DFT results

At the PBEsol level, rhombohedral LaFeO3 (R-3c) (-3% uniaxial strain along [0001], other dimensions held) (remark: doubtful) shows an E<sub>strain</sub> of 8.950 meV per atom and a stress along the uniaxial loading direction (positive for tension) of -9.025 GPa.

At the PBEsol level, A-lanthanum sesquioxide (ε<sub>biax</sub> = +0.8% in the (10-10) plane) shows an E<sub>strain</sub> of 0.651 meV per atom and a half-trace of the in-plane stress tensor (compression negative) of 0.951 GPa.

According to rev-vdW-DF2, rhombohedral Te<sub>2</sub>Se (R3m, #160) (ε<sub>biax</sub> = +2.4% in the (0001) plane) has an E<sub>strain</sub> of 6.974 meV per atom and a half-trace of the in-plane stress tensor (compression negative) of 1.487 GPa.

According to r2SCAN+rVV10, zincblende boron monoarsenide (+3.38% [110]/[001] shear strain) has an E<sub>strain</sub> of 7.706 meV per atom and a shear stress τ of 5.351 GPa.

At the rigid-ion Morse (force field) level, Mg5ZnO6 (R32) (-1% biaxial strain in the (0001) plane) shows an E<sub>strain</sub> of 1.951 meV per atom and a half-trace of the in-plane stress tensor (compression negative) of -2.857 GPa.

According to r2SCAN, hexagonal Al<sub>4</sub>SiC<sub>4</sub> (P6<sub>3</sub>mc, #186) (under uniaxial strain of +1.5% in the [11-20] direction) has an E<sub>strain</sub> of 2.594 meV per atom and a stress along the uniaxial loading direction (positive for tension) of 4.899 GPa.

At the rMS-RPBEl level, orthorhombic Be<sub>2</sub>PN<sub>3</sub> (Cmc2<sub>1</sub>, #36) (under uniaxial strain of -0.75% in the [001] direction) shows an E<sub>strain</sub> of 0.853 meV per atom and a stress along the uniaxial loading direction (positive for tension) of -4.052 GPa.

At the PET-OMat-S (machine-learned potential) level, TaPt8 (I4/mmm) (+1.6% uniaxial strain along [100]) shows an E<sub>strain</sub> of 2.504 meV per atom and a stress along the uniaxial loading direction (positive for tension) of 3.065 GPa.

According to PET-MAD-S 1.6 (machine-learned potential), orthorhombic In<sub>5</sub>PAs<sub>2</sub>Sb<sub>2</sub> (Imm2, #44) (+3.6% [100]/[001] shear strain) has an E<sub>strain</sub> of 3.941 meV per atom and a shear stress τ of 1.158 GPa.

According to r2SCAN+D4, rhombohedral Ca<sub>4</sub>N<sub>2</sub>ClI (R-3m, #166) (+2.4% biaxial (11-20) strain at constant perpendicular cell length) has an E<sub>strain</sub> of 10.17 meV per atom and a half-trace of the in-plane stress tensor (compression negative) of 3.101 GPa.

According to PBEsol, CaSbO2Cl (P21/m) (-2% biaxial strain in the (001) plane) has an E<sub>strain</sub> of 4.255 meV per atom and a half-trace of the in-plane stress tensor (compression negative) of -1.852 GPa.

At the MACE-MPA-0 (machine-learned potential) level, beta-BaHfP<sub>2</sub>O<sub>8</sub> (ε<sub>biax</sub> = +1.5% in the (0001) plane) shows an E<sub>strain</sub> of 4.443 meV per atom and a half-trace of the in-plane stress tensor (compression negative) of 2.985 GPa.

At the r2SCAN level, rhombohedral AuAlS<sub>2</sub> (R-3m, #166) (ε<sub>biax</sub> = +1% in the (0001) plane) shows an E<sub>strain</sub> of 1.631 meV per atom and a half-trace of the in-plane stress tensor (compression negative) of 1.405 GPa.

At the LDA level, Sc4Se3SCl4 (Fmm2) (+1% biaxial strain in the (001) plane) shows an E<sub>strain</sub> of 2.021 meV per atom and a half-trace of the in-plane stress tensor (compression negative) of 1.408 GPa.

According to mBEEF, In2Al2P3As (R3m) (+1% uniaxial strain along [0001]) has an E<sub>strain</sub> of 0.853 meV per atom and a stress along the uniaxial loading direction (positive for tension) of 1.424 GPa.

At the PBEsol level, BaSiF6 (Fm-3m) (+4.5% biaxial strain in the (001) plane) (remark: doubtful: two programs disagree under PBEsol) shows an E<sub>strain</sub> of 25.16 meV per atom.